Simulation summary

When Cs2Y2CaMgSe6 [Amm2] is calculated with LDA, the theoretical smallest direct gap is 2.444 eV.
We ran HSE06 on Tl2SBr5Cl [I4mm] and found that its theoretical density is 5.235 g cm⁻³, its ⟨d_NN⟩ is 2.693 Å, its lattice parameter a is 7.351 Å, its lattice constant c is 10.28 Å, its average distance from Cl to the nearest atom is 2.305 Å and its average distance from Br to the nearest atom is 2.476 Å.